Computed values

CdK2O2 (space group No. 139), neutral missing cadmium atom, Cd-rich limit
functional: r²SCAN
E_f: 2.85 eV